First-principles data

With rVV10, we obtain for XeF4 (space group I4/m) (at 4 GPa) a minimum optical phonon frequency ω_min at the Γ point (imaginary modes negative) of 172.9 1/cm.
With r²SCAN, we obtain for MoNi3Cu4 (space group P-4m2) (on the lattice of CoNi3Cu4) a near-Fermi-level density of states (DOS, window half-width ≈ 0.2 eV) of 1.078 states/eV per atom.
With MACE-MPA-0 (machine-learned potential), we obtain for MgRuAgIn (space group P-42m) a C44 of 62.18 GPa, a Poisson's ratio from the Hill-averaged bulk and shear moduli of 0.322, a polycrystalline longitudinal sound velocity of 4.342 km s⁻¹, a transverse acoustic velocity vT in polycrystalline form of 2.225 km s⁻¹ and a Debye temperature (elastic) of 286.6 K.
Calculations on AgAuIn4 (space group Amm2) with BEEF-vdW (remark: doubtful: it includes the strain energy of another functional's geometry) yield a total energy with respect to the P-6m2-ordered phase of -2.512 meV/atom.
Calculations on RuFe2ZnC (space group P4/mmm) (uniaxial strain ∥ [001]: +2.4%) with GGA-PBEsol yield an a of 3.747 angstrom, a unit-cell edge length c of 4.062 angstrom, a mass per unit volume of 8.448 g/cc, a mean nearest-neighbour distance of 2.060 angstrom, a min. C–1NN distance of 1.874 angstrom and a longest C bond length in the first coordination shell of 2.031 angstrom.
Calculations on A15 V3Sb (space group Pm-3n) with r²SCAN (remark: doubtful: the average over energy may be far from the value at the Fermi level itself, and can even change the other way) yield a near-Fermi-level density of states (DOS, window half-width ≈ 0.2 eV) of 0.473 states/eV per atom.
Calculations on Ba2ScAuSe6 (space group Fm-3m) with GGA-PBEsol yield a formation enthalpy of -1.04 eV/atom.
With r²SCAN, we obtain for In7NAs6 (space group R3m) (-0.8% equibiaxial strain in (0001)) a strain energy of 1.454 meV/atom and a ⟨σ∥⟩ (tension positive) of -1.022 GPa.